First-principles data

* wurtzite MgO(10-10) surface (P6₃mc, hexagonal), film 14.3 angstroms in thickness: DFT-PBEsol CBM depth below vacuum 2.6 eV; vs measured: MgO (Fm-3m): electron affinity 0.85 eV